an isolated pair of neutral Rb and Sn atoms, lowest electronic state found, head-on collision, by centre-of-mass energy | scalar-relativistic CCSD(T) (remark: not checked against measurements) | closest-approach distance at 1000 eV: 0.688 Å | closest-approach distance at 3000 eV: 0.4827 Å
pair of neutral In and Ba atoms in vacuum, b = 0 trajectory on the lowest electronic state found, as a function of relative translational energy | scalar-relativistic PBE0 (remark: not checked against measurements) | closest-approach distance at 1 eV: 2.465 Å | closest-approach distance at 3 eV: 2.258 Å | closest-approach distance at 10 eV: 1.933 Å | closest-approach distance at 30 eV: 1.616 Å | closest-approach distance at 100 eV: 1.274 Å | closest-approach distance at 300 eV: 1.003 Å